BaMgAu2Zn (F222) (F222 order) was studied in BEEF-vdW (remark: doubtful: it includes the strain energy of another functional's geometry), where its energy relative to the I-4m2 ordering equals 3.685 meV per atom. orthorhombic Sc4SiPS2 (Cccm, orthorhombic) was studied in optB88-vdW (remark: doubtful: it includes the strain energy of another functional's geometry), where its energy relative to the I-4m2 ordering equals 1.808 meV per atom. Within r²SCAN+SOC, monoclinic MgLaIrGe2 (magnesium lanthanum iridium germanide) (C2, monoclinic) (remark: doubtful: it includes the strain energy of another functional's geometry) is found to have an energy relative to the I-4m2 ordering of 16.77 meV per atom. orthorhombic intermetallic BaMgZnGa2 (F222, orthorhombic) was studied in vdW-DF-cx (remark: doubtful: it includes the strain energy of another functional's geometry), where its energy relative to the I-4m2 ordering equals -2.317 meV per atom. orthorhombic In2Ga2BAs5 (Imm2, orthorhombic) (Imm2-ordered, unlike-pair fraction 60%) was studied in PBEsol (remark: doubtful: it relaxed to a cell whose proportions differ from the given one's by over 8%), where its energy relative to the I-4m2 ordering equals -2.452 meV per atom. Within r²SCAN, monoclinic LaPdPtGe2 (lanthanum palladium platinum germanide) (C2, monoclinic) (remark: doubtful: the cells may differ in a second way, such as a distortion that only some of them made, so their differences needn't come from the stated change) is found to have an energy relative to the I-4m2 ordering of -1.610 meV per atom. Within HSE06, orthorhombic In2Ga2AlSb5 (indium gallium aluminum antimonide) (C2221, orthorhombic) is found to have an energy relative to the I-4m2 ordering of -2.132 meV per atom. Within HSE06, orthorhombic Ag2InSbSe4 (Cccm, orthorhombic) (remark: doubtful: it includes the strain energy of another functional's geometry) is found to have an energy relative to the I-4m2 ordering of -10.44 meV per atom.